{"compound": "Sn2GeSi5", "space_group": "R3m", "method": "GGA-PBEsol", "average DOS within approximately ±0.4 eV of the Fermi level [states/eV per atom]": 0.080}